[HSE] hexagonal boron nitride, H interstitial adjacent to B-site C, at the measured lattice, charge +1, spin 1/2, about C3v symmetry, nucleus: B with 3 N at 1.44 to 1.46 Å, 4.59 Å from the atom with the most spin, mean of 3 alike (remark: this charge is never the stable one; in a test radical the isotropic part was over 25% off the all-electron value): a_iso(¹¹B) = -1.50 MHz, ¹¹B anisotropic hyperfine constant b (A∥ = a + 2b) = 0.36 MHz